{"compound": "orthorhombic ScZnIn₂ (001) surface", "space_group": "Cmcm", "system": "5.0 Å thick layer", "method": "r2SCAN+rVV10", "WF [eV]": 3.94}
{"compound": "trigonal CaInGaF₆", "space_group": "P312", "system": "neutral interstitial H atom, 27-atom simulation cell, with respect to the elemental phases", "method": "r2SCAN+rVV10", "ΔEf [eV]": 1.42}
{"compound": "rhombohedral Ca₃Lu₄O₉", "space_group": "R3", "system": "neutral Lu self-interstitial, periodic cell with 32 atoms", "method": "r²SCAN", "remark": "doubtful: the moment doesn't fit the electron count, so bands are partly filled on this k-mesh", "calculated widest DOS gap near the Fermi level EF [eV]": 2.853, "calculated occupied-unoccupied gap [eV]": 0.000}
{"compound": "cubic WPd₁₂ (001) surface", "space_group": "Im3̄", "system": "11.0 Å thick layer", "method": "HSE06", "remark": "doubtful: it includes the strain energy of another functional's geometry", "surface energy [J m-2]": 1.63}